Computed values

amorphous InGaZnO_x (In/Ga/Zn molar ratio 3/1/1), In atom (bonded to 5 O; 3.84 Å from the defect) at an O vacancy holding one H (charge -1; as H on metal; the missing O was bonded to 2 In and 2 Zn; nearest metals Zn at 1.7 Å, In at 1.9 Å, Zn at 2.2 Å, In at 2.4 Å and Zn at 3.3 Å) | HSE06 on r²SCAN geometries (remark: such values missed their lab check, which had only other elements; a learned potential made the glass; it may ionize in a larger cell; metals trap two of the electrons, and in HSE06 such forms are almost never as stable as charge +1) | quadrupole coupling constant C_Q of ¹¹⁵In: 191 MHz
amorphous InGaZnO_x (In/Ga/Zn molar ratio 3/2/1), In atom (bonded to 5 O; to 6 O without the defect; 2.58 Å from the defect) at an O vacancy with two H 2.1 and 4.1 Å away (charge +2; as one H on metal and a hydroxyl; the missing O was bonded to 1 In and 2 Ga; the metals nearest to the vacant site are Ga at 2.4 Å, In at 2.5 Å, Ga at 2.6 Å, In at 3.2 Å and In at 3.3 Å) | LAK on r²SCAN geometries (remark: such values missed their lab check, which had only other elements; a learned potential made the glass) | quadrupole coupling constant C_Q of ¹¹⁵In: -150 MHz
amorphous oxide of In and Ga in the atomic ratio 3:1, In atom (bonded to 6 O; 3.04 Å from the defect) at interstitial H (charge +1; as a hydroxyl; nearest metals Ga at 2.5 Å, In at 2.6 Å, In at 2.9 Å, In at 3.0 Å and In at 3.1 Å) | LAK on r²SCAN geometries (remark: such values missed their lab check, which had only other elements; a learned potential made the glass) | quadrupole coupling constant C_Q of ¹¹⁵In: -305 MHz
amorphous In₂O₃, In atom (bonded to 5 O; 3.80 Å from the defect) at an O vacancy holding one H (charge +1; as H on metal; the missing O was bonded to 4 In; nearest metals In at 2.3 Å, In at 2.4 Å, In at 2.5 Å, In at 2.5 Å and In at 3.0 Å) | LAK on r²SCAN geometries (remark: such values missed their lab check, which had only other elements; a learned potential made the glass) | quadrupole coupling constant C_Q of ¹¹⁵In: 186 MHz
amorphous oxide of In and Zn in the atomic ratio 5:1, In atom (with a share of the trapped electrons; neighbours O at 2.13, 2.19 and 2.36 Å; nearest metal Zn at 2.66 Å; 3.1 Å from the defect) at interstitial H (charge -1; as a hydroxyl; nearest metals Zn at 2.3 Å, Zn at 2.6 Å, In at 2.7 Å, In at 2.7 Å and In at 3.0 Å) | LAK on r²SCAN geometries (remark: such values missed their lab check, which had only other elements; a learned potential made the glass; it may ionize in a larger cell; metals trap two of the electrons, and in HSE06 such forms are almost never as stable as charge +1; includes a lasting rearrangement of the glass) | quadrupole coupling constant C_Q of ¹¹⁵In: -364 MHz | quadrupole asymmetry parameter η: 0.74
amorphous oxide of In and Ga in the atomic ratio 2:1, In atom (bonded to 6 O; 2.62 Å from the defect) at interstitial H (charge +1; as a hydroxyl; nearest metals Ga at 2.4 Å, In at 2.6 Å, Ga at 2.8 Å, Ga at 2.9 Å and In at 3.0 Å) | HSE06 on r²SCAN geometries (remark: such values missed their lab check, which had only other elements; a learned potential made the glass) | quadrupole coupling constant C_Q of ¹¹⁵In: -113 MHz
amorphous InGaZnO_x (In/Ga/Zn molar ratio 2/1/3), In atom (bonded to 5 O at 2.08 to 2.19 Å), defect-free, quenched sample 5 | DFT (r2SCAN) (remark: such values missed their lab check, which had only other elements; a learned potential made the glass) | quadrupole coupling constant C_Q of ¹¹⁵In: 165 MHz | quadrupole asymmetry parameter η: 0.88